Q: What does r2SCAN+rVV10 give for Ba3 Ce1 In1 S6 (R-3c, No. 167)?
A: The E above hull is 0.0 meV atom⁻¹, the cohesive energy is 5.05 eV/atom and the mass density is 4.78 g/cm^3.